rev-vdW-DF2 predicts that an ordered monolayer of the thiol C12H10S (R-SH → RS* + ½ H2, R = biphenyl-4-yl) on pristine Cu(111) (surface density 5.21 molecules per nm², 2 in each cell) (remark: this kind of calculation missed its lab check; without the metal adatoms that real thiolates bind) has a d_SAM (top uncoated-surface atom to top adsorbate atom, excl. H) of 10.4 angstrom.
rev-vdW-DF2 predicts that an ordered monolayer of the phosphonic acid C2H7O3P (R-PO(OH)2 → RPO3H* + ½ H2, R = ethyl) on bare Ru(0001) (3.97 molecules per nm², 1 per cell) (remark: this kind of calculation missed its lab check) has a d_SAM (top uncoated-surface atom to top adsorbate atom, excl. H) of 4.9 angstrom.
rev-vdW-DF2 gives an ordered monolayer of the thiol C11H24OS (R-SH → RS* + H*, R = 11-hydroxyundecyl, H* on a surface anion) on bare (101) surface of anatase TiO₂ (surface density 2.58 molecules per nm², 1 in each cell) (remark: this kind of calculation missed its lab check; protons moved, so the layer isn't quite the equation's product) a d_SAM (top uncoated-surface atom to top adsorbate atom, excl. H) of 8.3 angstrom.
rev-vdW-DF2 gives an ordered monolayer of the carboxylic acid C12H24O2 (R-COOH → RCOO* + H*, R = undecyl, H* on a surface anion) on clean Cu₂O(111) surface (surface density 4.84 molecules per nm², 3 in each cell) (remark: this kind of calculation missed its lab check; a non-stoichiometric surface may be more stable; not every molecule is bonded to the surface; protons moved, so the layer isn't quite the equation's product; includes a rearrangement of the surface) a d_SAM (top uncoated-surface atom to top adsorbate atom, excl. H) of 14.3 angstrom.
rev-vdW-DF2 gives an ordered monolayer of the phosphonic acid C4H11O3P (R-PO(OH)2 → RPO3H* + H*, R = butyl, H* on a surface anion) on alpha-phase Al₂O₃ with a clean exposed (0001) plane (surface density 5.11 molecules per nm², 1 in each cell) (remark: this kind of calculation missed its lab check; protons moved, so the layer isn't quite the equation's product; includes a rearrangement of the surface) a d_SAM (top uncoated-surface atom to top adsorbate atom, excl. H) of 7.3 angstrom.
rev-vdW-DF2 gives an ordered monolayer of the phosphonic acid C12H27O3P (R-PO(OH)2 → RPO3H* + ½ H2, R = dodecyl) on pristine W(110) (surface density 4.04 molecules per nm², 2 in each cell) (remark: this kind of calculation missed its lab check) a d_SAM (top uncoated-surface atom to top adsorbate atom, excl. H) of 14.3 angstrom.
rev-vdW-DF2 gives an ordered monolayer of the phosphonic acid C11H25O4P (R-PO(OH)2 → RPO3H* + ½ H2, R = 11-hydroxyundecyl) on bare Mo(110) (4.09 molecules per nm², 2 per cell) (remark: this kind of calculation missed its lab check) a d_SAM (top uncoated-surface atom to top adsorbate atom, excl. H) of 13.6 angstrom.
rev-vdW-DF2 predicts that an ordered monolayer of the alkyne C6H10 (R-C≡CH → RCC* + ½ H2, R = butyl) on clean TiN(100) surface (surface density 3.74 molecules per nm², 1 in each cell) (remark: this kind of calculation missed its lab check) has a d_SAM (top uncoated-surface atom to top adsorbate atom, excl. H) of 5.0 angstrom.